| compound | space group | system | method | remark | result |
|---|---|---|---|---|---|
| sodium bismuth niobium oxide NaBi2NbO6 | P2_1/c, no. 14 | (010) surface, d_slab = 9.1 Å | HSE | - | ⟨dNN⟩ 2.021 Å; height difference between the highest and lowest nuclei in the film 8.319 Å; minimum interatomic distance 1.823 Å |
| Ti-In compound TiIn3 | I4/mmm, no. 139 | (100) surface, d_slab = 6.2 Å | r²SCAN | - | ⟨dNN⟩ 2.979 Å; height difference between the highest and lowest nuclei in the film 4.524 Å; minimum interatomic distance 2.817 Å |
| Co-Zn compound Co3Zn | P4/mmm, no. 123 | (110) surface, d_slab = 3.6 Å | r²SCAN | - | ⟨dNN⟩ 2.412 Å; height difference between the highest and lowest nuclei in the film 2.143 Å; minimum interatomic distance 2.364 Å |
| Si4C3Ge | Pmn21 | (010) surface, 11.5 Å film | r²SCAN | - | ⟨dNN⟩ 1.938 Å; height difference between the highest and lowest nuclei in the film 11.97 Å; minimum interatomic distance 1.832 Å |
| rubidium uranium gold selenide RbUAuSe3 | Cmcm, no. 63 | (110) surface, d_slab = 4.0 Å | GGA-PBEsol | - | ⟨dNN⟩ 2.637 Å; height difference between the highest and lowest nuclei in the film 2.677 Å; minimum interatomic distance 2.451 Å |
| Mg-Pt-Ga compound Mg4Pt2Ga3 | - | (100)-oriented film, thickness ≈ 14 Å, indices referred to the ordered cell, Li substituted for the outermost Mg | GGA-PBEsol | - | ⟨dNN⟩ 2.611 Å; geometric thickness (center to center of the outermost atoms) 12.29 Å; nearest-neighbour separation between a substitutional atom and the host film 2.683 Å |
| palladium platinum germanide Pd3PtGe2 | C2/c, no. 15 | (001) surface, d_slab = 3.8 Å | r²SCAN | - | ⟨dNN⟩ 2.468 Å; height difference between the highest and lowest nuclei in the film 2.168 Å; minimum interatomic distance 2.440 Å |
| In3AlSb4 | P3m1 | (11-20) surface, 6.8 Å film | HSE | - | ⟨dNN⟩ 2.756 Å; height difference between the highest and lowest nuclei in the film 5.156 Å; minimum interatomic distance 2.633 Å |
| gold copper silicide AuCuSi | F-43m, no. 216 | (110) surface, d_slab = 8.1 Å | r²SCAN | - | ⟨dNN⟩ 2.440 Å; height difference between the highest and lowest nuclei in the film 6.239 Å; minimum interatomic distance 2.400 Å |
| CoPd2Ni | R3m | (11-20) surface, 4.0 Å film | GGA-PBEsol | - | ⟨dNN⟩ 2.420 Å; height difference between the highest and lowest nuclei in the film 2.711 Å; minimum interatomic distance 2.192 Å |
| ScHf2Zn9 | C2/m | (100) surface, 8.4 Å film | r²SCAN | - | ⟨dNN⟩ 2.575 Å; height difference between the highest and lowest nuclei in the film 6.864 Å; minimum interatomic distance 2.399 Å |
| InAl2BAs4 | R3m | (11-20) surface, 5.9 Å film | r²SCAN | - | ⟨dNN⟩ 2.282 Å; height difference between the highest and lowest nuclei in the film 4.572 Å; minimum interatomic distance 1.749 Å |
| Mn-Pd compound MnPd8 | I4/mmm, no. 139 | (100) surface, d_slab = 8.2 Å | GGA-PBEsol | - | ⟨dNN⟩ 2.666 Å; height difference between the highest and lowest nuclei in the film 6.717 Å; minimum interatomic distance 2.639 Å |
| beryllium zinc sulfide BeZnS2 | Cm, no. 8 | (010) surface, d_slab = 7.2 Å | HSE | - | ⟨dNN⟩ 2.113 Å; height difference between the highest and lowest nuclei in the film 5.873 Å; minimum interatomic distance 2.017 Å |
| strontium lanthanum phosphide SrLa2P | R3m, no. 160 | (11-20) surface, d_slab = 4.1 Å | r²SCAN | - | ⟨dNN⟩ 3.126 Å; height difference between the highest and lowest nuclei in the film 2.263 Å; minimum interatomic distance 2.799 Å |
| hafnium selenide Hf2Se3 | C2/c, no. 15 | (010) surface, d_slab = 11.1 Å | r²SCAN | - | ⟨dNN⟩ 2.573 Å; height difference between the highest and lowest nuclei in the film 9.765 Å; minimum interatomic distance 2.475 Å |
| Ba2ZnIn | - | (110) film, about 14 Å thick, with Sr for the outermost Ba | GGA-PBEsol | - | ⟨dNN⟩ 3.364 Å; geometric thickness (center to center of the outermost atoms) 11.34 Å; nearest-neighbour separation between a substitutional atom and the host film 3.310 Å |
| hafnium titanium niobium nitride Hf2TiNbN4 | I-4m2, no. 119 | (100) surface, d_slab = 4.4 Å | r²SCAN | - | ⟨dNN⟩ 2.142 Å; height difference between the highest and lowest nuclei in the film 2.660 Å; minimum interatomic distance 2.106 Å |
| scandium indium zinc selenide ScInZnSe3 | P2_1/m, no. 11 | (100) surface, d_slab = 14.6 Å | r²SCAN | - | ⟨dNN⟩ 2.606 Å; height difference between the highest and lowest nuclei in the film 13.76 Å; minimum interatomic distance 2.373 Å |
| Cd2Pb2S3Te(010) slab | Cm, no. 8 | d_slab = 8.2 Å | r²SCAN | - | ⟨dNN⟩ 2.579 Å; height difference between the highest and lowest nuclei in the film 7.760 Å; minimum interatomic distance 2.424 Å |
| magnesium hafnium nitride MgHf5N6 | C2/m, no. 12 | (010) surface, d_slab = 4.7 Å | r²SCAN | - | ⟨dNN⟩ 2.190 Å; height difference between the highest and lowest nuclei in the film 3.081 Å; minimum interatomic distance 2.165 Å |
| HfSSe | C2/c, no. 15 | ultrathin sheet, 2 layers thick | HSE06+D3 | - | ⟨dNN⟩ 2.572 Å; geometric thickness (center to center of the outermost atoms) 9.405 Å; average layer-to-layer distance 6.232 Å |
| cesium silver fluoride Cs3AgF4 | Immm, no. 71 | (100) surface, d_slab = 4.0 Å | HSE | - | ⟨dNN⟩ 2.538 Å; height difference between the highest and lowest nuclei in the film 3.793 Å; minimum interatomic distance 2.368 Å |
| Ti-Pt compound TiPt4 | - | (001)-oriented film, thickness ≈ 14 Å, indices referred to the ordered cell, Ir substituted for the outermost Pt | GGA-PBEsol | - | ⟨dNN⟩ 2.634 Å; geometric thickness (center to center of the outermost atoms) 12.22 Å; nearest-neighbour separation between a substitutional atom and the host film 2.603 Å |
| erbium cobalt silicide ErCo2Si2 | I4/mmm, no. 139 | (100) surface, d_slab = 3.8 Å | GGA-PBEsol | - | ⟨dNN⟩ 2.349 Å; height difference between the highest and lowest nuclei in the film 2.395 Å; minimum interatomic distance 2.252 Å |
| Ag-Al compound AgAl3 | P4/nmm, no. 129 | (001) surface, d_slab = 15.8 Å | r²SCAN | - | ⟨dNN⟩ 2.825 Å; height difference between the highest and lowest nuclei in the film 14.06 Å; minimum interatomic distance 2.804 Å |
| Cr-Fe-Al compound CrFe2Al | P4/mmm, no. 123 | (110) surface, d_slab = 7.8 Å | GGA-PBEsol | doubtful | ⟨dNN⟩ 2.344 Å; height difference between the highest and lowest nuclei in the film 6.340 Å; minimum interatomic distance 2.244 Å |
| orthorhombic perovskite OsNaO3(100) slab | - | d_slab = 10.7 Å | r²SCAN | - | ⟨dNN⟩ 1.941 Å; height difference between the highest and lowest nuclei in the film 11.41 Å; minimum interatomic distance 1.707 Å |
| Cr-Ir-Rh compound CrIr2Rh | I-4m2, no. 119 | (100) surface, d_slab = 3.8 Å | r²SCAN | doubtful | ⟨dNN⟩ 2.533 Å; height difference between the highest and lowest nuclei in the film 2.459 Å; minimum interatomic distance 2.466 Å |
| Y-Cu-Zn compound Y3Cu4Zn2 | C2/m, no. 12 | (110) surface, d_slab = 7.8 Å | r²SCAN | - | ⟨dNN⟩ 2.590 Å; height difference between the highest and lowest nuclei in the film 6.401 Å; minimum interatomic distance 2.369 Å |
| magnesium scandium copper germanide Mg3Sc3CuGe2 | P-62m, no. 189 | (10-10) surface, d_slab = 12.1 Å | r²SCAN | - | ⟨dNN⟩ 2.706 Å; height difference between the highest and lowest nuclei in the film 10.70 Å; minimum interatomic distance 2.626 Å |
| Gd-Pd-Bi compound GdPdBi | - | (110)-oriented film, approx. thickness 12 Å, Y instead of the outermost Gd | GGA-PBEsol | - | ⟨dNN⟩ 2.805 Å; geometric thickness (center to center of the outermost atoms) 9.747 Å; nearest-neighbour separation between a substitutional atom and the host film 2.798 Å |